Computed values

| compound | space group | system | theory | remark | result |
|---|---|---|---|---|---|
| alpha-quartz SiO2 | No. 154 | missing silicon atom next to hydrogen in an interstitial position (v_{Si}–H_{i}), charge +1, spin 1, about C1 symmetry, nucleus: Si with 4 O at 1.58 to 1.69 Å, 3.9 Å from the atom with the most spin | r2SCAN on HSE06 geometries | - | local spin population from Voronoi analysis 0.001 electrons |
| hexagonal WC (tungsten carbide) | No. 187 | unsupported (10-10) film with a thickness of 0.51 nm, made, 4 atomic layers, unlike faces with the top one C-terminated, 300 K, current along [0001] | r²SCAN | not checked against measurements; magnetic here, unlike the bulk, perhaps spuriously; functionals differ widely on its moments | width-normalized ballistic conductance at ΔEF = -0.2 eV 6.35 G₀/nm; width-normalized ballistic conductance at ΔEF = -0.1 eV 6.96 G₀/nm; width-normalized ballistic conductance at ΔEF = +0.1 eV 7.22 G₀/nm; width-normalized ballistic conductance at ΔEF = +0.2 eV 7.17 G₀/nm |
| pristine Ru(0001) | - | Si atom (bonded to 3 H and N) of intact adsorbed SiH3(NiPr2), coverage 0.99 per nm² | r2SCAN ΔSCF on r2SCAN+rVV10 geometries | not checked against measurements; at best metastable, as a reacted form is lower; the hole is probably overscreened in this small cell; a charge-transfer final state, so the main line may lie higher | Si 2p3/2 CLS (reference: Si bonded to 3 H and N in SiH3(NiPr2) gas, WF of the adsorbate-free surface added) -0.33 eV; final-state (screening) part of the Si 2p3/2 shift (relative to Si bonded to 3 H and N in gaseous SiH3(NiPr2), after adding the adsorbate-free surface's work function) -1.54 eV |
| aqueous cleavage of the B-O bond of [B(OH)3-OH]⁻ by H2O2 (keeping its O-O bond) | - | 3 further explicit waters, etchant at 1 mol/L, dissociative path | r2SCAN-D4/SMD//B3LYP-D4 | this method missed its lab check; the change with temperature is unreliable | log10 of the per-bond transition state theory rate in s⁻¹ at 80 °C in 1 M etchant 6.7 |
| reaction AlH(CH3CH(CH3)O)* → AlH* + CH3CH(CH3)O* on Al-terminated γ-TiAl(110) | - | - | harmonic transition-state theory on r2SCAN+rVV10//rev-vdW-DF2 | the same calculation in rev-vdW-DF2 missed its lab check on barriers; the slab's lower magnetic state isn't used | base-10 logarithm of the forward reaction rate constant in s⁻¹ at 200 °C 5.8; base-10 logarithm of the forward reaction rate constant in s⁻¹ at 300 °C 6.9; base-10 logarithm of the forward reaction rate constant in s⁻¹ at 400 °C 7.7; log10 kb (s⁻¹ per site, unit coverages) at 300 °C 8.6 |
| bare Cu(111) versus amorphous SiO2 with 4.1 OH per nm² | - | initial uptake of tetrakis(tert-butoxo)hafnium after the inhibitor acetic acid (100 Pa; a layer with a one-molecule gap in each cell wherever it stays), precursor at 10 Pa | transition-state theory on r2SCAN+rVV10 (no better than guessing on published processes) | this method missed its lab check on sticking probabilities; first steps on ideal surfaces, not a film's selectivity; one patch of a glass that a learned potential made; the slab has a lower form; this approach missed its lab check on selectivity; uptake on Cu(111) is rough; uptake on SiO2 may be too high | base-10 logarithm of the uptake rate on Cu(111) relative to SiO2 at 150 °C -20.8; base-10 logarithm of the uptake rate on Cu(111) relative to SiO2 at 250 °C -16.9 |
| the gas-phase dissociative electron attachment e⁻ + SnMe(NMe2)3 → Sn(NMe2)3 + CH3⁻ | - | - | B2GP-PLYP-D3(BJ)//ωB97X-D3(BJ) | not checked against measurements | thermochemical threshold at 0 K 2.64 eV |
| reaction Al(MeCp)(CH3)2* → Al(MeCp)(CH3)* + CH3* on Al/Sc-terminated Al3Sc(111) | - | - | optB88-vdW//rev-vdW-DF2 | the same calculation in rev-vdW-DF2 missed its lab check | ETS − EIS, with the adsorbed reactant as initial state 0.49 eV; apparent activation energy relative to the gas-phase reactant -1.11 eV |
| Si(100)-2×1 with the dangling bond of every dimer atom saturated by one F | - | etch step F2(g) → F (on a further Si) + F (on the site's neighbour Si and the site's own Sn), with the surface's Si-Sn (the named bond) parted (the first reaction of F2 near the Sn-Si back bond of (*Si)2SnF2; once the site has reacted with 1 F2; Sn in place of the reacting Si atom), 1.18 nm² cell | transition-state theory on r2SCAN+rVV10 | this method missed its lab check on barriers; another bond may react more easily; the saddle may be that of another motion | base-10 logarithm of the reaction rate in s⁻¹ per unoccupied site, starting from the gaseous reactant at 1 Torr and 250 °C 4.7; base-10 logarithm of the reaction rate in s⁻¹ per unoccupied site, starting from the gaseous reactant at 1 Torr and 600 °C 4.4 |
| T-phase (P42/nmc) HfO2 (112) film with 6 layers of metal ions and vacuum on both sides | - | indexed on a 3.6 × 3.6 × 5.2 Å cell, bare, held to its symmetry | LDA on r2SCAN+rVV10 geometries | not checked against measurements | E(parent bulk) − E(monoclinic P21/c bulk) 114.6 meV per cation |
| neutral Al atom interacting with a neutral Au atom in vacuum | - | lowest electronic state found | scalar-relativistic r2SCAN | - | energy of the highest occupied orbital at an internuclear distance of 1.2 Å -4.06 eV; energy of the highest occupied orbital at an internuclear distance of 1.3 Å -4.32 eV; energy of the highest occupied orbital at an internuclear distance of 1.4 Å -4.46 eV; energy of the highest occupied orbital at an internuclear distance of 1.5 Å -4.58 eV; energy of the highest occupied orbital at an internuclear distance of 1.6 Å -4.70 eV; energy of the highest occupied orbital at an internuclear distance of 1.8 Å -4.91 eV |
| polar orthorhombic (Pca21) HfO2 with In on 6.25% of the cation sites and compensating vacancies on 1.56% of the O sites | - | (111) film at -2% biaxial strain, one quasi-random Hf30In2O63 cell, single domain, axis 1 the long one and 3 along the polarization as counted from fluorite | LDA | not checked against measurements | C11 445 GPa; C22 418 GPa; C33 409 GPa; C23 153 GPa; C13 156 GPa; C12 194 GPa |
| gaseous PhOMe | - | name: anisole | ωB97M-V//ωB97X-D3(BJ) | the ion is at best metastable | C 2p weight in the excess-electron MO of the fragmented anion 65 %; O 2p weight in the excess-electron MO of the fragmented anion 33 %; RMS radius of the excess-electron orbital in the fragmented anion 2.1 Å |
| neutral Mg atom interacting with a neutral Pd atom in vacuum | - | lowest electronic state found, head-on collision, by centre-of-mass energy | scalar-relativistic LDA | not checked against measurements | classical turning point at 1000 eV 0.509 Å; classical turning point at 3000 eV 0.340 Å |
| gas-phase protolysis Co(tmeda)Cl2 + HI → Co(tmeda)ClI + HCl | - | tmeda: tetramethylethylenediamine | ωB97M-V//ωB97X-D3(BJ) | this method missed its lab check on activation energies | ΔH_act at 298 K (quartet PES, separated reactants as zero) 4.3 kJ mol⁻¹ |
| hexagonal AlN (aluminum nitride) | No. 186 | cleavage along the (01-12) plane, wurtzite structure, a corrugated cut whose sides interlock by 0.61 Å, with N outermost on both sides | r²SCAN | this cut was chosen for its relaxed work, and a flat one may break fewer bonds | surface broken bond density Db 17.6 per nm² |
| MgO (magnesium oxide) | - | magnesium-site arsenic (AsMg), charge +1, no free-carrier scattering, 1e20 defects/cm³ | HSE06 (partly with r2SCAN force constants) + T-matrix and Boltzmann transport | the same calculation in r2SCAN missed its lab check on dopants that give free carriers; the defect's scattering is probably a little low | mean defect scattering rate of 2 THz phonons 0.56 ns⁻¹; mean defect scattering rate of 3 THz phonons 9.2 ns⁻¹; mean defect scattering rate of 4 THz phonons 360 ns⁻¹; mean defect scattering rate of 6 THz phonons 60 ns⁻¹; mean defect scattering rate of 8 THz phonons 80 ns⁻¹; mean defect scattering rate of 12 THz phonons 140 ns⁻¹ |
| Ge | Fd-3m | Sn on Ge's site at the extrinsic stacking fault on (111), charge 0 | r2SCAN (VASP) | not checked against measurements | segregation energy at the site closest to the fault plane (negative = bound) -0.012 eV; ΔE_seg (most favorable site near the fault, negative = segregation favored) -0.032 eV; Δγ per 1% of sites (dilute random solution estimate) -0.9 mJ/m² |
| polar orthorhombic (Pca21) Hf0.5Zr0.5O2 with Y on 6.25% of the cation sites and compensating vacancies on 1.56% of the O sites | - | clamped to the polar phase's (111) plane at 0% biaxial strain, in its own lowest orientation, one quasi-random Hf15Zr15Y2O63 cell | HSE06 on r2SCAN+rVV10 geometries | not checked against measurements | theoretical band gap (counting any defect levels) 4.9 eV |
| *AlH(N(CH3)3) → *Al(N(CH3)3) + *H step on nickel (111) | - | - | rev-vdW-DF2 | - | TS Al···H distance (bond cleavage) 2.09 Å; magnitude of the TS imaginary frequency with the slab atoms held fixed 354 cm⁻¹; Bader charge on the adsorbate in the transition state (net) 1.44 e |
| reaction Nb(SH)3(g) + e⁻ → Nb(SH)2⁺(g) + SH⁻(g) + e⁻ | - | - | CCSD(T)//ωB97X-D3(BJ) | not checked against measurements; the neutral has a lower form | thermochemical threshold at 0 K 8.62 eV |
| PtAl2 | Fm-3m | cleavage on the (110) plane, fluorite-type structure | r²SCAN | this method missed its lab check; leaves out plastic flow and lattice trapping | minimum Griffith mode-I fracture toughness over crack-front directions 0.63 MPa m^0.5; highest mode-I Griffith critical stress intensity KG among all crack-front directions 0.65 MPa m^0.5 |
| neutral Sr atom interacting with a neutral Y atom in vacuum | - | lowest electronic state found, relative to the separate atoms | scalar-relativistic PBE0 | not checked against measurements | energy relative to the separated atoms at R = 2.2 Å 2.821 eV; energy relative to the separated atoms at R = 2.4 Å 1.494 eV; energy relative to the separated atoms at R = 2.6 Å 0.775 eV; energy relative to the separated atoms at R = 2.8 Å 0.209 eV; energy relative to the separated atoms at R = 3 Å -0.115 eV |
| interfacial Ge dangling bond (Si₂Ge back-bonds) at SiO2 on unstrained Si0.25Ge0.75(001) | - | 1.4 Å into the Si0.25Ge0.75 from interface 1 | HSE06 | one site in one model | spin-only total magnetic moment of the supercell, charge state -1 0.00 μ_B; Ge–Si bond length, the shortest bond of the Ge atom, in charge state -1 2.417 Å; IAO charge on the germanium atom (q = -1) -0.23 e |
| ScF3(100) at its sixfold site | - | reaction Sc(acac)* + 2 F* → Sc vacancy + ScF2(acac)(g) at a top Sc atom (originally bonded to 6 F), 1.62 nm² cell | RPBE//r2SCAN+rVV10 | not checked against measurements; includes a rearrangement of the surface; the vacancy's form may be peculiar to r2SCAN+rVV10 | desorption energy of the volatile etch product 3.69 eV |
| a-InGaZnO (In:Ga:Zn = 4:2:3) | - | O atom (bonded to 2 In and 2 Zn; 3.64 Å from the defect) at interstitial H (charge -1; as a hydroxyl; nearest metals Ga at 2.4 Å, Zn at 2.6 Å, Zn at 2.8 Å, In at 2.9 Å and Ga at 3.0 Å) | r²SCAN | such values missed their lab check; a learned potential made the glass; metals trap two of the electrons, and in HSE06 such forms are almost never as stable as charge +1 | ¹⁷O QCC (C_Q) 2.86 MHz; EFG asymmetry parameter η 0.44 |
| dissociative electron ionisation of an isolated C2F5COF molecule into C2F5⁺, neutral FCO and 2 outgoing electrons | - | parent molecule: pentafluoropropionyl fluoride | B2GP-PLYP-D3(BJ)//ωB97X-D3(BJ) | this method's mean absolute error is over its lab check's limit | thermochemical threshold at 0 K 12.87 eV |
| amorphous InGaZnO4 of low density (5.24 g/cm³) | - | O atom (bonded to 2 In and 2 Zn; 3.89 Å from the defect) at interstitial H (charge +1; as a hydroxyl; nearest metals In at 2.6 Å, Zn at 2.6 Å, Ga at 2.7 Å, In at 2.8 Å and Zn at 2.8 Å) | LAK on r2SCAN geometries | such values missed their lab check; a learned potential made the glass | ¹⁷O QCC (C_Q) -1.72 MHz |
| SiH3 on Cu(111) | - | 0.9 nm² cell | r2SCAN+rVV10//rev-vdW-DF2 | - | adlayer formation energy per adsorbate at 1.1/nm², with gaseous SiH4 and H2 as reference states -0.80 eV; adlayer formation energy per adsorbate at 2.2/nm², with gaseous SiH4 and H2 as reference states -0.80 eV; adlayer formation energy per adsorbate at 3.3/nm², with gaseous SiH4 and H2 as reference states -0.79 eV; adlayer formation energy per adsorbate at 4.4/nm², with gaseous SiH4 and H2 as reference states -0.80 eV; adlayer formation energy per adsorbate at 5.5/nm², with gaseous SiH4 and H2 as reference states -0.76 eV; adlayer formation energy per adsorbate at 6.7/nm², with gaseous SiH4 and H2 as reference states -0.62 eV |
| AlMe2Cl adsorbed on GaN(0001), with NH2 on three in four of the top Ga atoms and NH3 on the rest | - | coverage 0.95 per nm², intact | RPA@PBEsol//r2SCAN+rVV10 | not checked against measurements; the slab has an unscreened polarization field; counts from the monomer, though the vapour can be largely dimers | binding energy to the surface (negative if bound) -1.12 eV |
| short-circuited NbN(111)/Zn0.67Mg0.33O(0001)/NbN(111) capacitor with a wurtzite film and N-terminated electrodes | - | 8 cation planes thick, ordered alloy with zigzag chains of the rarer cation, rock-salt NbN strained to fit the film, abrupt single-domain model | r2SCAN+rVV10 | not checked against measurements | principal strain ε_min of the electrode constrained to the film lattice (negative if compressive) 4.0 %; higher principal misfit strain in the electrode fitted to the film (+ tensile, − compressive) 4.0 % |
| single Ga atom on freestanding GaSe monolayer with one Se vacancy in the top Se layer | - | - | HSE06+rVV10 on r2SCAN+rVV10 geometries | the same calculation in r2SCAN+rVV10 missed its lab check; may not be converged | E_bind at the most favourable binding site, free-atom reference, positive when bound 2.56 eV; transition-state energy for penetration relative to the free atom 0.36 eV; energy of the most strongly bound site measured from the adatom state on the pristine sheet -1.75 eV; relative energy of the pass-through transition state (zero: adatom on pristine sheet) 1.17 eV |